Relaxed structures from a DFT study of Ca on Al's site next to Hf on Al's site in Al2O3 (R-3c)

They can include metastable forms, forms that only their symmetry keeps from distorting, and reference structures, such as a clean host or a free molecule. Many lattices were held, and may come from another functional. Learned potentials proposed many of the starting structures, and made any amorphous part.

A supercell with the defect (74 Al, 1 Ca, 1 Hf and 114 O atoms, charge +1, net moment 1 μB), relaxed in HSE06:
190
Lattice="4.7596 10.9917 -4.3321 7.1393 -9.6178 -4.3321 -11.8989 -1.374 -4.3321" pbc="T T T"
Al 0.034 0.007 -11.102
Al 0.038 -2.79 -10.632
Al -2.362 1.43 -10.631
Al 2.405 1.379 -10.593
O -0.923 -4.143 -9.768
O -3.174 -2.981 -9.794
O 1.666 -2.87 -9.765
O -0.591 -1.263 -9.801
O 4.042 -1.256 -9.753
O 1.498 0.02 -9.755
O 6.232 0.004 -9.756
O -3.365 0.122 -9.797
O -0.708 1.268 -9.771
O -3.107 2.875 -9.76
O -0.928 4.119 -9.755
O -3.112 -5.428 -9.743
O 4.047 1.267 -9.75
O 1.656 2.843 -9.744
O -3.121 5.376 -9.748
Al -4.777 -5.508 -8.91
Al 0.018 -5.509 -8.914
Hf -2.384 -1.369 -8.893
Al 2.394 -1.381 -8.941
Al 7.139 -1.381 -8.923
Al -4.757 2.763 -8.907
Al 0 2.764 -8.91
Al 4.763 2.75 -8.901
Al -2.408 6.856 -8.905
Al -4.754 -8.244 -8.429
Al -2.381 -4.234 -8.418
Al 2.404 -4.131 -8.447
Al 4.768 0.01 -8.438
Al 9.518 -0.001 -8.427
Al -4.848 0.051 -8.406
Al 0.095 0.064 -8.429
Al -2.377 4.123 -8.425
Al 2.377 4.1 -8.419
Al -4.751 8.249 -8.423
O -3.83 -9.616 -7.594
O -6.41 -8.351 -7.596
O -1.653 -8.358 -7.575
O -4.038 -6.769 -7.58
O 0.729 -6.758 -7.572
O -6.231 -5.506 -7.603
O -1.447 -5.535 -7.565
O 3.308 -5.486 -7.578
O -4.046 -4.256 -7.598
O 0.76 -4.267 -7.6
O 5.489 -4.235 -7.583
O -1.581 -2.773 -7.602
O -6.426 -2.636 -7.589
O 3.116 -2.63 -7.597
O 7.859 -2.643 -7.604
O -3.964 -1.353 -7.584
O 0.953 -1.37 -7.618
O 5.676 -1.374 -7.594
O 10.437 -1.376 -7.576
O -6.448 -0.096 -7.569
O 3.124 -0.089 -7.589
O 7.873 -0.108 -7.573
O -1.546 -0.005 -7.589
O -4.039 1.51 -7.599
O 0.771 1.515 -7.575
O 5.487 1.494 -7.59
O 10.252 1.481 -7.578
O -6.221 2.757 -7.577
O -1.444 2.759 -7.585
O 3.314 2.757 -7.573
O 8.063 2.755 -7.609
O -4.033 4.019 -7.6
O 0.732 4.008 -7.578
O 5.489 4.017 -7.577
O -6.406 5.603 -7.596
O -1.661 5.6 -7.574
O 3.107 5.607 -7.581
O -3.838 6.871 -7.587
O -6.4 8.127 -7.61
O -1.657 8.126 -7.575
O -4.022 9.731 -7.579
O 0.911 6.838 -7.531
Al 0.06 -2.81 -6.817
Al 9.509 -2.781 -6.763
Al 7.12 1.398 -6.76
Al -4.743 5.49 -6.752
Al -7.139 -6.859 -6.74
Al -2.395 -6.892 -6.727
Al 2.377 -6.852 -6.732
Al -4.79 -2.773 -6.719
Al 4.754 -2.756 -6.748
Al -7.145 1.395 -6.718
Al -2.389 1.418 -6.73
Al 2.407 1.403 -6.725
Al -0.014 5.477 -6.728
Al 4.752 5.483 -6.727
Al -2.372 9.618 -6.745
Al 2.377 -9.595 -6.259
Al -4.773 -5.497 -6.258
Al 4.758 -5.5 -6.266
Al 7.087 -1.39 -6.296
Al 2.429 -1.305 -6.314
Al -9.526 2.728 -6.254
Al 0.012 2.745 -6.256
Al -4.752 2.755 -6.255
Al 4.758 2.764 -6.255
Al -2.373 6.874 -6.263
Al -0.009 -5.516 -6.246
Al -7.14 -1.366 -6.248
Al 2.35 6.855 -6.246
Al 7.141 6.865 -6.231
Ca -2.293 -1.38 -5.849
O 1.533 -2.74 -5.509
O 4.036 -9.73 -5.428
O 1.645 -8.119 -5.404
O 6.403 -8.15 -5.433
O -0.924 -6.877 -5.402
O 3.835 -6.855 -5.412
O -3.118 -5.66 -5.413
O 1.647 -5.593 -5.407
O 6.405 -5.618 -5.42
O -5.581 -4.056 -5.435
O -0.711 -4.006 -5.395
O 4.014 -4.008 -5.422
O -3.47 -3.004 -5.371
O 6.197 -2.76 -5.43
O -8.069 -2.746 -5.414
O -0.229 -1.574 -5.355
O -10.237 -1.484 -5.399
O -5.501 -1.488 -5.401
O 4.037 -1.479 -5.429
O -7.873 0.117 -5.406
O 1.711 0.142 -5.41
O 6.406 0.124 -5.433
O -3.247 0.385 -5.379
O -10.448 1.362 -5.415
O -5.717 1.406 -5.407
O -0.898 1.358 -5.404
O 3.858 1.389 -5.408
O -7.883 2.641 -5.408
O 1.663 2.643 -5.404
O -3.089 2.736 -5.438
O 6.381 2.659 -5.41
O -5.481 4.238 -5.426
O -0.715 4.232 -5.41
O 4.024 4.244 -5.415
O -3.297 5.515 -5.416
O 1.458 5.487 -5.4
O 6.206 5.499 -5.417
O -0.735 6.752 -5.412
O 4.023 6.773 -5.436
O 6.417 8.347 -5.414
O 1.652 8.361 -5.42
O 3.831 9.615 -5.424
Al 4.753 -8.239 -4.592
Al -2.407 -4.202 -4.563
Al -9.516 0 -4.569
Al -4.809 0.034 -4.563
Al 4.761 -0.007 -4.571
Al 2.378 4.127 -4.566
Al -2.366 4.153 -4.578
Al 4.764 8.245 -4.586
Al 2.419 -4.171 -4.522
Al 0.112 0.07 -4.514
Al 2.375 -6.879 -4.094
Al -4.783 -2.796 -4.082
Al 4.759 -2.744 -4.097
Al -7.153 1.384 -4.083
Al -2.415 1.417 -4.092
Al 2.428 1.395 -4.081
Al 0.003 5.489 -4.094
Al 4.759 5.489 -4.091
Al -0.008 -2.79 -3.965
O 3.104 -2.868 -3.258
O -1.683 -2.83 -3.295
O -4.016 -1.262 -3.29
O -1.453 -0.046 -3.334
O 3.108 5.379 -3.259
O 3.105 -5.393 -3.243
O 0.937 -4.132 -3.244
O 0.759 -1.274 -3.184
O -6.219 0.009 -3.245
O 3.306 0 -3.245
O -4.043 1.287 -3.199
O 0.759 1.263 -3.232
O -1.647 2.859 -3.247
O 3.114 2.871 -3.239
O 0.922 4.116 -3.244
Al -2.397 -1.363 -2.397
Al 2.408 -1.376 -2.387
Al -0.002 2.748 -2.404
Al 0.023 -0.016 -1.897
